{"formula": "Y2Au2In", "sg": "P4/mbm", "case": "Y_{i} (q = 0), 30 atoms/cell", "xc": "HSE", "density of states within about 0.4 eV of the Fermi energy [states/eV per atom]": 0.426}
{"formula": "BaLaZn4", "sg": "P6/mmm", "xc": "HSE", "density of states within about 0.4 eV of the Fermi energy [states/eV per atom]": 0.643, "elastic tensor component C11 [GPa]": 67.45, "elastic tensor component C12 [GPa]": 40.89, "elastic tensor component C13 [GPa]": 16.35, "elastic tensor component C33 [GPa]": 54.42, "elastic tensor component C44 [GPa]": 0.23}
{"formula": "Hf3B2Bi", "sg": "P63/mmc", "case": "Hf_{i} (q = 0), 36 atoms/cell", "xc": "r2SCAN+SOC", "density of states within about 0.4 eV of the Fermi energy [states/eV per atom]": 0.423}
{"formula": "Nb12PtSn3", "sg": "Pmmm", "case": "V_{Nb} (q = 0) (site 5 of 5), 32 atoms/cell", "xc": "GGA-PBEsol", "density of states within about 0.4 eV of the Fermi energy [states/eV per atom]": 0.990}
{"formula": "Ba2AuGa3Ge4", "sg": "P-4m2", "xc": "GGA-PBEsol", "density of states within about 0.4 eV of the Fermi energy [states/eV per atom]": 0.337}
{"formula": "Sc6Bi2SbSe3", "sg": "C2/m", "xc": "r2SCAN+D3(BJ)+SOC", "density of states within about 0.4 eV of the Fermi energy [states/eV per atom]": 0.488, "ΔE_mix vs. R-3m Sc2BiSe and R-3m Sc2SbSe [meV per atom]": 0.741}
{"formula": "SnGe11", "sg": "Pm", "xc": "r²SCAN", "density of states within about 0.4 eV of the Fermi energy [states/eV per atom]": 0.038}
{"formula": "low-temperature orthorhombic lanthanum cuprate", "case": "Hf_{Cu}, 1 of 4 replaced", "xc": "GGA-PBEsol", "density of states within about 0.4 eV of the Fermi energy [states/eV per atom]": 0.106}
{"formula": "Ti3Mo13", "sg": "Amm2", "case": "neutral Mo vacancy (site 1 of 7), 32-atom cell", "xc": "HSE", "density of states within about 0.4 eV of the Fermi energy [states/eV per atom]": 0.601}
{"formula": "Ti5VC3", "sg": "Cmmm", "xc": "GGA-PBEsol", "density of states within about 0.4 eV of the Fermi energy [states/eV per atom]": 0.650}
{"formula": "Pd7Au", "sg": "Fm-3m", "case": "Cu substituting for Pd (next to 2 Au and 10 Pd), 1 in 28", "xc": "HSE", "density of states within about 0.4 eV of the Fermi energy [states/eV per atom]": 1.047}
{"formula": "Ta2IrGa3", "sg": "P63/mmc", "case": "Ti_{Ta}, 1 of 12 replaced", "xc": "GGA-PBEsol", "density of states within about 0.4 eV of the Fermi energy [states/eV per atom]": 0.517}
{"formula": "Ti3AlC", "sg": "R-3m", "case": "W_{Al}, 1 of 7 replaced", "xc": "HSE", "density of states within about 0.4 eV of the Fermi energy [states/eV per atom]": 0.406}
{"formula": "gupeiite (triiron silicide)", "case": "Pt_{Fe} (next to 4 Fe and 4 Si), 1 of 24 replaced", "xc": "r²SCAN", "density of states within about 0.4 eV of the Fermi energy [states/eV per atom]": 0.674, "degree of spin polarisation around E_F [%]": -38.50, "net spin magnetic moment per cell [μ_B]": 51.37, "largest on-site spin moment [μ_B]": 2.728}
{"formula": "Y4RuPt3", "sg": "P4/mmm", "case": "Ru_{Y} (q = 0) (14-fold site), 32 atoms/cell", "xc": "vdW-DF2", "density of states within about 0.4 eV of the Fermi energy [states/eV per atom]": 0.661}
{"formula": "Ti3Hf2C2N3", "sg": "Imm2", "xc": "HSE12", "density of states within about 0.4 eV of the Fermi energy [states/eV per atom]": 0.261}
{"formula": "Y7Pt2Se2", "sg": "Imm2", "xc": "r²SCAN", "density of states within about 0.4 eV of the Fermi energy [states/eV per atom]": 0.745}
{"formula": "Ni3Sb", "sg": "Pm-3n", "xc": "HSE", "density of states within about 0.4 eV of the Fermi energy [states/eV per atom]": 0.581}
{"formula": "Ni6AlTe2", "sg": "Cm", "case": "neutral Te interstitial, 36-atom cell", "xc": "GAM", "density of states within about 0.4 eV of the Fermi energy [states/eV per atom]": 0.680}
{"formula": "Cs2WSBr5", "sg": "I4mm", "case": "As_{S}, 1 of 4 replaced", "xc": "GGA-PBEsol", "remark": "doubtful: the average over energy may be far from the value at the Fermi level itself, and can even change the other way", "density of states within about 0.4 eV of the Fermi energy [states/eV per atom]": 0.378}
{"formula": "CrIr3", "sg": "Pm-3m", "xc": "vdW-DF-C09", "remark": "doubtful: the average over energy may be far from the value at the Fermi level itself, and can even change the other way", "density of states within about 0.4 eV of the Fermi energy [states/eV per atom]": 0.754, "degree of spin polarisation around E_F [%]": 36.60}
{"formula": "CaNi4O8", "sg": "R-3m", "case": "S_{Ni} (site 1 of 2), 1 of 8 replaced", "xc": "r²SCAN", "density of states within about 0.4 eV of the Fermi energy [states/eV per atom]": 0.283, "degree of spin polarisation around E_F [%]": 25.11, "net spin magnetic moment per cell [μ_B]": 5.678, "largest on-site spin moment [μ_B]": 1.700}
{"formula": "Hf3Ni4Si4", "sg": "Immm", "case": "neutral Ni vacancy, 33-atom cell", "xc": "HSE", "density of states within about 0.4 eV of the Fermi energy [states/eV per atom]": 0.266}
{"formula": "Zr4ZnInC2", "sg": "P-6m2", "xc": "optPBE-vdW", "density of states within about 0.4 eV of the Fermi energy [states/eV per atom]": 0.584}
{"formula": "HfPt4Se10", "sg": "P-3m1", "case": "V_{Pt} (q = 0) (site 1 of 2), 45 atoms/cell", "xc": "rev-vdW-DF2", "density of states within about 0.4 eV of the Fermi energy [states/eV per atom]": 0.237}
{"formula": "BaMgZnGa2", "sg": "I-4m2", "case": "Al_{Ga}, doped with 25% aluminum", "xc": "r²SCAN", "density of states within about 0.4 eV of the Fermi energy [states/eV per atom]": 0.462}
{"formula": "Ta2WMoSe8", "sg": "P-6m2", "case": "V_{Ta} (q = 0), 36 atoms/cell", "xc": "GGA-PBEsol", "density of states within about 0.4 eV of the Fermi energy [states/eV per atom]": 0.367}
{"formula": "Ta2Nb4As3P3", "sg": "Cm", "case": "W_{Nb} (site 1 of 4), 1 of 12 replaced", "xc": "HISS", "density of states within about 0.4 eV of the Fermi energy [states/eV per atom]": 0.191}
{"formula": "Sr3Fe2GaO9", "sg": "P-3m1", "case": "Ni_{Fe}, 1 of 6 replaced", "xc": "r2SCAN+rVV10", "density of states within about 0.4 eV of the Fermi energy [states/eV per atom]": 0.158, "degree of spin polarisation around E_F [%]": 34.94, "net spin magnetic moment per cell [μ_B]": 17.02, "largest on-site spin moment [μ_B]": 2.807}
{"formula": "cubic BaFeO3", "sg": "Pm-3m", "xc": "r2SCAN+rVV10", "density of states within about 0.4 eV of the Fermi energy [states/eV per atom]": 0.160, "degree of spin polarisation around E_F [%]": 36.36, "largest on-site spin moment [μ_B]": 3.405}
{"formula": "BaSr2Cu", "sg": "R3m", "xc": "SOGGA11", "density of states within about 0.4 eV of the Fermi energy [states/eV per atom]": 1.117}
{"formula": "HfZr2Ti3N6", "sg": "P2/m", "case": "B_{N} (next to 4 Ti and 2 Zr), 1 of 12 replaced", "xc": "r²SCAN", "density of states within about 0.4 eV of the Fermi energy [states/eV per atom]": 0.385}